crystal, space group, system, theory, remark, result
CH3CO(ads) on Rh(211), -, -, r2SCAN+rVV10//rev-vdW-DF2, the same calculation in rev-vdW-DF2 missed its lab check; the slab's lower magnetic state isn't used, E_f [CH4(g)/H2O(g)/H2(g) reference] 1.35 eV
polar orthorhombic (Pca21) Hf0.5Zr0.5O2 with Ca on 3.12% of the cation sites and compensating vacancies on 1.56% of the O sites, -, "clamped to the polar phase's (001) plane at +1% biaxial strain, in its own lowest orientation, one quasi-random Zr16Hf15CaO63 cell", r2SCAN+rVV10, -, average Bader charge per Ca atom 1.58 e; average Bader charge per Hf atom 2.73 e; average Bader charge per Zr atom 2.69 e; average Bader charge per O atom -1.36 e
Cl_Se in free-standing monolayer Janus 2H-MoSSe, -, -, rev-vdW-DF2, such values missed their lab check, donor level (+/0) above Ev 1.05 eV; donor level (+/0) below Ec 0.57 eV; ε(+1/0) vs. vacuum -4.81 eV; acceptor level (0/-) above Ev 1.85 eV; acceptor level (0/-) below Ec -0.24 eV; ε(0/-1) vs. vacuum -4.01 eV
singly charged C3H3N2 anion in the aqueous phase, -, "singlet; ligand, in any protonation state: imidazole", ωB97M-V/SMD//B3LYP-D4 with no outer waters, -, HOMO level -7.769 eV; LUMO energy (may be a diffuse state) 1.489 eV; implicit-solvent free energy of solvation -265.9 kJ/mol; μ (center-of-mass origin) 1.73 D
cubic aluminium, "Fm-3m, cubic", "cleavage fracture on a (111) plane decorated with Ga_Al substitutional defects, Ga coverage 3.63 atoms nm⁻² or 1 per 4 primitive 1×1 cells, no net cell charge, cleavage through a 2.30 Å interlayer gap", DFT (r2SCAN), -, tensile stress across the cleavage plane when rigidly opened by 0.25 Å 10.3 GPa; tensile stress across the cleavage plane when rigidly opened by 0.45 Å 12.4 GPa; tensile stress across the cleavage plane when rigidly opened by 0.65 Å 11.6 GPa; tensile stress across the cleavage plane when rigidly opened by 0.9 Å 9.36 GPa; tensile stress across the cleavage plane when rigidly opened by 1.4 Å 5.38 GPa; tensile stress across the cleavage plane when rigidly opened by 2.2 Å 2.30 GPa
"Si dangling bond (Ge, O, Si back bonds) near the interface in HfO2/SiO2/Si0.75Ge0.25(001) strained to match Si", -, "0.6 Å into the Si0.75Ge0.25 from interface 1, the upper (001) face of Si0.75Ge0.25 against SiO2, total charge 0, reaction: Si-H + H′2 → Si-H′ + HH′", DFT (r2SCAN), one path at one site in one model; the same calculation in HSE06 missed its lab check, total-energy change from initial to final state -0.34 eV
gas-phase dissociative electron attachment e⁻ + Hacnac → CH3NHC(CH3)CHCO⁻ + CH3, -, parent molecule: 4-methylamino-3-penten-2-one, B2GP-PLYP-D3(BJ)//ωB97X-D3(BJ), not checked against measurements; a ground state's spin is unsure, thermochemical threshold Eth(0 K) 3.61 eV
the reaction SiBrCl3* → SiCl3* + Br* on Si-terminated tetragonal WSi2(112), -, -, RPBE//rev-vdW-DF2, not checked against measurements, ΔE_rxn (species adsorbed separately) -1.52 eV
AlN(10-10) with full NH2 coverage of the surface Al sites and full H coverage of the surface N sites (one per site), -, "reaction N-AlCl2* + N2H4 → N-AlCl(NHNH2)* + HCl (co-reactant's ligand exchange; following N-H* + AlCl3 → N-AlCl2* + HCl; the grafted Al is bonded to one N and two NH2 of the surface), periodic surface cell, 0.93 nm²", ωB97M-V//r2SCAN+rVV10, not checked against measurements, "adsorption energy prior to reaction, negative for binding -0.65 eV; ΔE_rxn from the separated reactants to the separated products 1.27 eV; best-site reaction energy including product desorption, from separated reactants to separated products (best of the sites found) 0.94 eV; energy of the adsorbed products relative to the separated reactants, before desorption 0.18 eV; ΔE_des of the gaseous product 1.09 eV"
hydrogenated amorphous silicon carbon nitride (SiCN:H) with 39 at.% H (model composition Si36N22C28H54), -, "one Xe atom, transition state at a single cell's bottleneck: centre to nearest atom of the empty glass 1.57 Å, shortest guest–glass separation Xe···H 2.81 Å", r2SCAN+rVV10, the glass is a bond-switching model, Bader effective charge of xenon 0.02 e; largest shift in position of a host atom 1.65 angstrom; strain energy stored in the glass 0.47 eV
homogeneous gas reaction OsO4 + NH3 → OsO3(NH2)(OH) (addition route), -, -, ωB97M-V//ωB97X-D3(BJ), -, Eckart tunneling coefficient of the highest-lying transition state at 100 °C 2.2; Eckart tunneling coefficient of the highest-lying transition state at 200 °C 1.6; Eckart tunneling coefficient of the highest-lying transition state at 300 °C 1.4; Eckart tunneling coefficient of the highest-lying transition state at 400 °C 1.3
β-trisilicon tetranitride, "P63/m, hexagonal", "carbon atom occupying a nitrogen lattice site paired with a titanium atom occupying a silicon lattice site, charge -1, on the N site with 3 Si at 1.73 to 1.74 Å, atom: N with 2 Si at 1.68 to 1.69 Å and 1 Ti at 1.91 Å, 1.9 Å from the defect", DFT (r2SCAN), -, QTAIM atomic charge of N in the ground state -2.10 e; Δq_Bader(N) relative to the pristine bulk 0.21 e
bixbyite diindium trioxide, -, "zirconium atom occupying an indium lattice site paired with a native oxygen interstitial, charge +1, C1 symmetry, local vibrational mode: the highest of 2, mainly a stretch of O-O", DFT (r2SCAN), -, fraction of the mode's kinetic energy on one O atom 1.47 Å from the defect O atom 0.51; fraction of the mode's kinetic energy localized on the defect's O atom 0.48; angular deviation from ⟨110⟩ of the motion of the oxygen atom in the defect 15 degrees
trigonal Al3Ni2, "P-3m1, trigonal", "carbon atom occupying an aluminum lattice site, Al (1a) site", RPBE, not checked against measurements, "formation energy above that of the most favorable C site, at the Ni-rich extreme where the formation energy of a native defect falls to zero 1.02 eV; formation energy above that of the most favorable C site, at the Al-rich extreme where the formation energy of a native defect falls to zero 2.19 eV; formation energy above that of the most favorable C site, for chemical potentials at the middle of their allowed range 1.44 eV"
amorphous indium-gallium oxide (3:1 In:Ga), -, "O atom (neighbours Ga at 1.98 Å (which has 4 O), In at 2.13 Å (5 O), In at 2.24 Å (6 O), In at 2.25 Å (6 O); 2.62 Å from the defect) at an O vacancy holding two H (charge 0; as two H on metals; the missing O was bonded to 2 In and 2 Ga; nearest metals Ga at 2.1 Å, In at 2.1 Å, Ga at 2.2 Å, In at 2.5 Å and Ga at 3.3 Å)", DFT (r2SCAN), such values missed their lab check; a learned potential made the glass, electric quadrupole coupling constant C_Q of the O-17 nucleus 2.26 MHz; asymmetry ηQ of the quadrupole coupling tensor 0.33
diamond-cubic Ge, Fd-3m, "Mo on Ge's site, in the growth that favours it most, with chemical potentials relative to the elements of -0.43 eV for Mo and 0 eV for Ge", r2SCAN with HSE06 band edges, an unsure finite-size correction; the defect may not keep this charge in a larger cell; not checked against measurements, defect formation energy of the -2 charge state for EF at the valence band edge 4.59 eV; defect formation energy of the -3 charge state for EF at the valence band edge 6.02 eV